[LDA] polar orthorhombic (Pca21) HfO2 with Al on 12.5% of the cation sites and compensating vacancies on 3.12% of the O sites, clamped to the polar phase's (001) plane at -2% biaxial strain, in its own lowest orientation, one quasi-random Hf28Al4O62 cell (remark: not checked against measurements): pseudocubic short-axis length = 4.838 Å, intermediate pseudo-cubic cell parameter = 5.079 Å, longest pseudocubic lattice parameter = 5.199 Å